orthorhombic PtSeO$_{4}$ (space group Cmcm) by DFT (PBEsol) → V/N 11.7 Å3/atom